Computed values

ST12 Ge was studied in GGA-PBEsol, where its theoretical bandgap equals 0.40 eV.

Within r2SCAN meta-GGA, Hf₄Ir₃Rh₃ (space group Cmmm) (superlattice period 1 + 1) is found to have a theoretical bandgap of 0.00 eV.

Within r2SCAN meta-GGA, zinc blende CdSe is found to have a theoretical bandgap of 1.02 eV. In experiments on it, the band gap is 1.7 eV (sphalerite, 300 K, direct).

MnCrB2 (space group I-4m2) (1 + 1 superlattice) was studied in HSE06 hybrid DFT, where its theoretical bandgap equals 0.00 eV.

Within HSE06 hybrid DFT, Hf2IrPdSi2 (space group P21/c) (2 + 2 superlattice) is found to have a theoretical bandgap of 0.00 eV.

CaNiSnGe2 (space group I4mm) was studied in SCAN, where its theoretical bandgap equals 0.00 eV.

CuAgP2N4 (space group P2221) (2 + 2 superlattice) was studied in TASK, where its theoretical bandgap equals 2.29 eV.

WV₄Al (space group F4̄3m) was studied in GGA-PBEsol, where its theoretical bandgap equals 0.00 eV.

Within HSE06 hybrid DFT, InGaV2O8 (space group P2) (1 + 1 superlattice) is found to have a theoretical bandgap of 3.04 eV.

Within HSE06 hybrid DFT, MgPbP₂ (space group I4̄2d) is found to have a theoretical bandgap of 1.15 eV.

Within GGA-PBEsol, ordered Mg₀.₅Cd₀.₅Te (space group P6̄m2) (superlattice period 4 + 4) is found to have a theoretical bandgap of 0.00 eV.

Within GGA-PBEsol, CsNaZn₂As₂ (space group P4mm) is found to have a theoretical bandgap of 0.19 eV.